Computed values

Rb₄RuO₄ (C2/m) was studied in r²SCAN, where its volume per atom equals 21.2 Å³ per atom.